Calculated properties

rev-vdW-DF2 predicts that the elementary step Ir(MeNC(Me)NMe)(CO)2* → Ir(CH3NC(CH3)NCH2)(CO)2* + H* on an B-precovered (23.6 nm⁻²) Ir(111) slab (1.61 nm² cell, Me-amd: N,N'-dimethylacetamidinate) (remark: this method missed its lab check on clean surfaces' barriers; the surface itself rearranges; the layer rearranges into a higher form than its reference, and a lower one may exist; the search may have missed a lower arrangement of the layer; the barrier may be too low, as DFT didn't follow the whole path) has an activation energy from the adsorbed reactant of 0.88 eV, a reverse activation barrier from the separately adsorbed products of 3.24 eV and an E_a,app (from the gas-phase reactant) of -2.35 eV. r2SCAN+rVV10 predicts that the reaction Hf(C2H5)2* + F* + C2H6(g) → Hf(C2H5)3* + HF(g) at a top Hf atom (originally bonded to 6 F) on HfF4(-111) surface (1.78 nm² surface cell) (remark: not checked against measurements) has a ΔE_rxn for the ligand-uptake step of 3.20 eV. rev-vdW-DF2 gives the band of the bend of CH bonded to two C and two Mo (mixed with the C-C stretch of CH bonded to two C and Mo; C-C stretch of CH bonded to two C and two Mo; the 2nd highest in wavenumber of 7 such; one mode per cell) at the reacting site after the step RuCp2 → Ru(C5H5)* + C5H5* on bare molybdenum (110) substrate (cell area 1.1 nm²) (remark: such values missed their lab check in r2SCAN+rVV10; the product may have lower forms) a harmonic frequency of 1258 1/cm. r2SCAN+rVV10 predicts that a Ti atom (in C6H18N3Ti; bonded to 3 N and H, and to 2 Si of the surface) of reacted TiCp(NMe2)3 (split into C6H18N3Ti (on Si and Ti) and C5H5 (on Ti)) on bare C54-TiSi2(001) (coverage 0.64 per nm²) (remark: the thin slab distorts; the surface is metastable, as it has a lower form; other products may be lower) has a min. Ti-N bond distance of 1.98 Å, a longest Ti–N bond length of 2.19 Å, a Ti-H bond distance of 2.20 Å, a min. Ti-Si bond length (to surface) of 2.52 Å, a longest Ti–Si bond length to the surface of 2.72 Å and a height above the topmost non-hydrogen atom of the adsorbate-free surface of 2.2 Å. BEEF-vdW on rev-vdW-DF2 geometries predicts that an ordered monolayer of the thiol C6H5F9S (R-SH → RS* + ½ H2, R = 1H,1H,2H,2H-perfluorohexyl) on adsorbate-free Ta(110) surface (surface density 3.72 molecules per nm², 2 in each cell) (remark: this kind of calculation missed its lab check; such changes were mostly too negative) has a WF shift vs. uncoated substrate of -0.38 eV. transition-state theory on r2SCAN+rVV10 gives a single Co adatom on Cu(100) with 0.25 ML Ag substituted into the top layer (remark: not checked against measurements; the added element's arrangement is assumed) a hopping rate per path in the easiest direction at 25 °C of 58 s⁻¹, a hopping rate per path in the easiest direction at 100 °C of 10000 s⁻¹, a hopping rate per path in the easiest direction at 250 °C of 3.9e+06 s⁻¹ and a hopping rate per path in the easiest direction at 400 °C of 1e+08 s⁻¹. LC-ωPBE-D3(BJ)/SMD//B3LYP-D4 gives B–O bond cleavage in B(OH)2-OSi(OH)3 (a borosilicate glass cluster model) by HF2⁻ in aqueous solution (6 additional explicit H₂O, etchant at 1 mol L⁻¹, associative reaction path) (remark: this method missed its lab check) a ΔG of the reactant complex vs. separated reactants (25 °C) of 4.6 kJ/mol, a G(TS1) − G(separated reactants) for B–F formation at 25 °C of 35.4 kJ/mol, a ΔG(INT1, adduct) at 25 °C relative to separated reactants of 5.1 kJ/mol, a ΔG(separated reactants → adduct Int2) at 25 °C of 20.7 kJ/mol, a G(TS3, B-O breaking) − ΣG(isolated reactants) at 25 °C of 34.3 kJ/mol and a Gibbs free energy of the product complex relative to the separated reactants at 25 °C of 15.4 kJ/mol. r2SCAN on r2SCAN+rVV10 geometries predicts that a surface Hf atom (bonded to 5 O, and to O of the adsorbate; 1.1 Å below the adsorbate-free surface's top heavy atom; one of 2 alike) beside intact adsorbed RuO4 on bare monoclinic-phase HfO2 (001) substrate (coverage 0.95 × 10¹⁴ cm⁻²) (remark: the surface is metastable, as it has a lower form; a bond of the surface opens) has a Bader charge on Hf in the ground state of 2.60 e, a Bader charge of Hf with the core hole (hole charge included) of 2.75 e and a difference between the highest and lowest initial-state Hf 4f7/2 shifts of like atoms of 0.22 eV. r2SCAN on HSE06 geometries predicts that the In–Cr complex (In_Si–Cr_i) in c-Si (charge +1, spin 2, about Cs symmetry, nucleus: In with 4 Si at 2.45 to 2.68 Å and 1 Cr at 2.61 Å, part of the defect, 2.61 Å from the atom with the most spin) (remark: rough, as it's sensitive to the k-mesh; the isotropic part lacks core polarization; in a test radical the isotropic part was over 25% off the all-electron value) has a ¹¹⁵In isotropic hyperfine constant of -8.66 MHz and an axial hyperfine parameter b for indium-115 (with A∥ = a + 2b) of -9.95 MHz. rev-vdW-DF2 predicts that the reaction Co(Me-amd)2* → Co(CH3NC(CH2)NCH3)(Me-amd)* + H* on Si-terminated CoSi2(111) precovered with 8.1 Cl per nm² (1.49 nm² cell, Me-amd: N,N'-dimethylacetamidinate) (remark: this method missed its lab check on clean surfaces' barriers; the surface itself rearranges) has an E_a,app (from the gas-phase reactant) of 0.76 eV. PBEsol gives the band of the bend of OH bonded to Hf and two La (the 3rd highest in wavenumber of 4 such; one mode per cell) at the reacting site after the step O-HfCl3* + H2O → O-HfCl2(OH)* + HCl (earlier: HfCl4 binds at O-H and loses Cl as HCl) on hydroxylated h-La2O3(0001) (10.0 OH nm⁻²) (cell area 1.2 nm²) (remark: not checked against measurements; one of several forms of this termination; the product may have lower forms; less sure, as it couples to atoms that were held) an absolute IR intensity A per cell (E-field perpendicular to the surface) of 0.0 km/mol. r2SCAN+rVV10 on rescaled r2SCAN geometries predicts that Br migration by the interstitial mechanism in TiAlN2 [I41/amd] (at rest Br takes a site of N and pushes that atom out) (remark: not checked against measurements; the small cell strains the interstitial, raising its energy; the small cell strains the saddle, raising its energy; a lower path may have been missed) has an E_m (3D diffusion, without ZPE) of 4.71 eV and an energy barrier to diffusion in 3D with zero-point vibrational energy from r2SCAN of 4.70 eV. r2SCAN-D4/SMD//B3LYP-D4 predicts that the oxidation of the Si-Si bond of Si(OH)F-Si by H2O2 with HCl in water, on an edge of a ten-atom silicon cage capped with H as on a (100) face (cluster model) (stepwise oxidation mechanism, with 3 additional explicit waters, etchant as a preformed complex at 1 M) (remark: this method missed its lab check) has a Δ‡G at 25 °C (greatest increase from the reactants or any preceding local minimum) of 48.8 kJ/mol and a log10 of the pseudo-first-order Eyring rate constant per bond in s⁻¹ at 25 °C and 1 mol/L preassociated etchant of 4.3. transition-state theory on RPBE//r2SCAN+rVV10 predicts that the etch step (*N)(*O)2SiF + HCl(g) → (*N)(*O)SiClF + *OH (HCl breaking the Si-O back bond) on amorphous Si2N2O with NH2, OH and NH surface densities of 1.7, 3.4 and 3.4 nm⁻², respectively (initial d(Si–F) = 1.59 Å, d(Si–O) = 1.62 and 1.62 Å, d(Si–N) = 1.70 Å at the reacting Si, cleaved bond 1.62 Å, cell area 1.18 nm²) (remark: r2SCAN+rVV10 missed its lab check on barriers; a proton is already shared or passed in the adsorbed state; its edge-sharing tetrahedra may be unusually reactive; one patch of a glass that a learned potential made; one site of one small amorphous model; the surface is metastable, as it has a lower form) has a log10 of the rate constant in s⁻¹ for reaction from the adsorbed state at 25 °C of -13.5 and a log10 of the rate constant in s⁻¹ for reaction from the adsorbed state at 250 °C of -2.2. r2SCAN predicts that an In atom (bonded to 3 O and 2 H; to 5 O without the defect; 1.85 Å from the defect) at an O vacancy holding two H (charge 0; as two H on metals; the missing O was bonded to 2 In and 1 Ga; nearest metals In at 1.8 Å, Ga at 2.0 Å, In at 2.9 Å, Zn at 3.1 Å and In at 3.3 Å) in amorphous 3:1:1 indium-gallium-zinc oxide (remark: such values missed their lab check, which had only other elements; a learned potential made the glass; includes a lasting rearrangement of the glass) has a ¹¹⁵In NMR quadrupolar coupling parameter C_Q of 375 MHz and an asymmetry parameter of the nuclear quadrupole interaction of 0.23. optB86b-vdW on r2SCAN geometries gives diffusion of interstitial Fe in tetragonal Ta4N3 [I4/mmm] (rock-salt (B1) derivative with ordered vacancies) (remark: not checked against measurements) a migration barrier in all three dimensions of 3.35 eV and a transition-state solution energy of Fe, highest saddle, vs. elemental bulk Fe of 6.68 eV. r2SCAN+rVV10 gives the band of the antisymmetric deformation of CH3 bonded to C (mixed with the scissor of CH2 bonded to C and Rh; the lower in wavenumber of 2 such; one mode per cell) at the reacting site after the step ZnEt2 → ZnEt* + Et* on bare rhodium (111) substrate (cell area 1.0 nm²) (remark: such values missed their lab check in r2SCAN+rVV10; the product may have lower forms) a harmonic frequency of 1412 1/cm and a harmonic band position after H → D exchange of 1016 1/cm. HSE06 predicts that an O vacancy in amorphous In-Sn-Zn oxide (In:Sn:Zn = 4:1:1) (21 sampled sites that can trap electrons, Fermi level at the conduction band minimum) (remark: a learned potential made the glass; not checked against measurements) has a share of sites most stable in charge state +2 of 100 %. r2SCAN predicts that the Al vacancy at the perfect basal screw dislocation in hexagonal AlN [P6_3mc] (Burgers vector 1/3⟨11-20⟩, line along ⟨11-20⟩, core structure: shuffle set, in the middle of a six-membered ring, one defect per 12.4 Å of line) has a distance r from the core center, most stable site, charge state -1 of 1.4 Å. DD-r2SCAN predicts that the Y–vacancy complex (Y_Zr–V_O) in ordered Hf0.5Zr0.5O2 [Pc] (O site, 1 Hf + 2 Zr neighbours at a mean 2.11 Å, net moment 1 μB at charge 0 and 0 μB at charge -1, metastable form at charge -1) (remark: the pair isn't bound at some charges; such values missed their lab check) has a relaxation energy in charge state 0, from the equilibrium geometry of charge state -1 of 0.93 eV, a S_HR in charge state 0, from the geometry of charge state -1 of 24, an effective harmonic phonon energy of the q = 0 potential energy curve in the 0/-1 configuration coordinate diagram of 32 meV, a relaxation energy in charge state -1, from the equilibrium geometry of charge state 0 of 0.88 eV, a S_HR in charge state -1, from the geometry of charge state 0 of 23 and an effective harmonic phonon energy of the q = -1 potential energy curve in the 0/-1 configuration coordinate diagram of 31 meV. RPBE//r2SCAN+rVV10 gives the reaction O-H* + Al(iPr)3 → O-Al(iPr)2* + C3H8 (first ligand exchange) on hydroxylated α-Al2O3(0001), with 15.3 bridging OH per nm² (1.37 nm² supercell) (remark: not checked against measurements) a reactant adsorption energy (negative if bound) of 0.57 eV, an energy of the separated products relative to the separated reactants of -1.58 eV, an energy of the separated products relative to the separated reactants for the best site identified of -1.61 eV, an E(adsorbed products before desorption) − E(separated reactants) of -1.32 eV and an energy of desorption of the volatile reaction product of -0.25 eV. LAK on r2SCAN geometries gives an O atom (bonded to 2 Ga and 1 Zn; 3.93 Å from the defect) at an O vacancy (charge +2; the missing O was bonded to 1 Ga and 2 Zn; nearest metals Zn at 2.3 Å, Zn at 2.4 Å, Ga at 2.5 Å, Zn at 2.9 Å and Ga at 3.0 Å) in amorphous 1:3:6 indium-gallium-zinc oxide (remark: such values missed their lab check; a learned potential made the glass) a C_Q(¹⁷O) of 4.30 MHz. RPBE on rescaled r2SCAN geometries gives the V_N–S complex in orthorhombic MoN [Pnma] (remark: not checked against measurements; the small cell strains the interstitial, raising its energy) a log10 of the vacancy-to-host-atom ratio at which half of the sulfur is trapped at 100 °C of -50.6, a log10 of the vacancy-to-host-atom ratio at which half of the sulfur is trapped at 400 °C of -28.0 and a log10 of the vacancy-to-host-atom ratio at which half of the sulfur is trapped at 800 °C of -17.5. r2SCAN predicts that an In atom (bonded to 6 O; 3.94 Å from the defect) at an O vacancy with one H 2.0 Å away (charge -1; as H on metal; the missing O was bonded to 1 In, 1 Ga and 1 Zn; the metals nearest to the vacant site are Zn at 1.6 Å, Ga at 1.7 Å, In at 2.3 Å, Zn at 3.4 Å and In at 3.4 Å) in amorphous 5:1:6 indium-gallium-zinc oxide (remark: such values missed their lab check, which had only other elements; a learned potential made the glass; it may ionize in a larger cell; metals trap two of the electrons, and in HSE06 such forms are almost never as stable as charge +1) has a ¹¹⁵In NMR quadrupolar coupling parameter C_Q of 130 MHz and an asymmetry parameter of the nuclear quadrupole interaction of 0.52. r2SCAN predicts that the Ca–N complex (Ca_La–N_O) in rhombohedral LaAlO3 [R-3c] (ground-state configuration in each charge state) (remark: rough, as the host's stress is far from linear; not checked against measurements) has a minimum eigenvalue of the elastic dipole tensor P(q = +2), electron chemical potential at the VBM (positive for a defect that expands the host) of -0.8 eV, a P_2 (principal elastic dipole components ordered P_1 ≤ P_2 ≤ P_3, positive = expansive), q = +2, E_F = E_VBM of 4.5 eV and a largest elastic dipole eigenvalue at charge +2, Fermi energy at the valence-band maximum (positive if the lattice expands) of 20.3 eV. HSE06 ΔSCF on r2SCAN+rVV10 geometries gives a C atom (in a molecule with no bond to the surface; bonded to 2 C and Si) of intact adsorbed SiPh(OMe)3 on β-Si3N4(0001) termination carrying 6.0 NH2 + 6.0 NH per nm² (coverage 0.67 × 10¹⁴ cm⁻²) (remark: its lab check passed, but had no case like this; less sure, as electrons probably drifted into a level that the hole pulls down) a C 1s binding energy (referenced to the vacuum level of the adsorbate-free surface, calibrated to one measured line) of 288.98 eV. HSE06-D3(BJ) on r2SCAN+rVV10 geometries gives one O2 molecule on free-standing monolayer h-BN with a triangular 16-atom hole (ten B and six N) whose 12 rim atoms are replaced by O (at the physisorption energy minimum on the upper face of the relaxed, face-asymmetric defect) a total spin magnetic moment of 2 μ_B and a computed electronic bandgap at the Gamma point (periodic sheet, 112 atoms) of 4.87 eV. rev-vdW-DF2 gives the reaction Me-amd* → CH3NC(CH3)NCH2* + H* on Ru(10-15) precovered with 3.0 O per nm² (1.35 nm² cell, Me-amd: N,N'-dimethylacetamidinate) (remark: not checked against measurements) a reaction energy for separately adsorbed reactants and products of -0.11 eV. G0W0@ωB97X-D3(BJ)//ωB97X-D3(BJ) gives gaseous SiH3(OPh) (name: (phenoxy)silane) an IE of occupied level 13, numbered from the top with degenerate levels merged of 16.0 eV, an IE of occupied level 14, numbered from the top with degenerate levels merged of 17.3 eV, an IE of occupied level 15, numbered from the top with degenerate levels merged of 18.5 eV and an IE of occupied level 16, numbered from the top with degenerate levels merged of 19.9 eV. HSE06 gives Tc on Ti's site in rutile TiO2 [P42/mnm] (charge 0, spin 3/2, about D2h symmetry, nucleus: Ti with 6 O at 1.93 to 2.00 Å, 2.98 Å from the atom with the most spin, mean of 2 alike) a Voronoi spin population of the atom of 0.010 electrons, a s contribution to the site's PAW-sphere spin magnetisation of 0.002 electrons, a site-projected net spin of p character (PAW sphere) of 0.001 electrons and a d contribution to the site's PAW-sphere spin magnetisation of 0.008 electrons. DD-PBE0 on HSE06 geometries predicts that Cl on C's site next to Ti on Si's site in 4H-SiC [P63mc] (4H polytype, charge 0, spin 1/2, on the quasi-cubic site of C and the quasi-cubic site of Si, about Cs symmetry, nucleus: Si with 4 C at 1.83 to 1.90 Å, 3.23 Å from the atom with the most spin, mean of 2 alike) (remark: the ground state is unsure; the isotropic part lacks core polarization) has an isotropic hyperfine constant a(²⁹Si) of -12.2 MHz and an anisotropic part b of the silicon-29 hyperfine interaction (where A∥ = a + 2b) of -0.98 MHz. r2SCAN+rVV10//rev-vdW-DF2 predicts that SiH2I2* → SiHI2* + H* on I-precovered, Si-terminated TaSi2(10-12) (6.5 I/nm²) (surface cell area 1.53 nm²) (remark: the same calculation in rev-vdW-DF2 missed its lab check on clean surfaces' barriers; the surface itself rearranges; an adsorbed state may be short-lived; it may split as it lands; the barrier may be far too high, as the path may not begin at the reactant's lowest pose; the search may have missed a lower arrangement of the layer; a lower path, on which other bonds change too, may exist) has an activation energy from the adsorbed reactant of 2.50 eV.